{"formula": "ordered Mg0.4Zn0.6O", "sg": "Imm2", "case": "ε = +2% along [100], all other strain components zero", "xc": "MACE-MPA-0 (machine-learned potential)", "strain energy Es [meV per atom]": 3.011, "tension-positive uniaxial stress [GPa]": 3.834}